Calculated properties

When Ta on Hf's site next to Y on Hf's site in monoclinic HfO2 (P21/c) (charge +1, spin 1/2, about C1 symmetry, nucleus: Hf with 7 O at 2.06 to 2.18 Å, 2.15 Å from the atom with the most spin) is calculated with r²SCAN on HSE06 geometries, the net unpaired spin inside the atomic Voronoi polyhedron is -0.016 electrons. When Mo replacing Ga (Mo(Ga)) in beta-gallium oxide (charge +1, spin 1, on the Ga site with 6 O at a mean 2.00 Å, about C1 symmetry, nucleus: Mo with 6 O at 1.94 to 2.11 Å, part of the defect and with the most spin) is calculated with PBEsol on HSE06 geometries, the net unpaired spin inside the atomic Voronoi polyhedron is 1.529 electrons.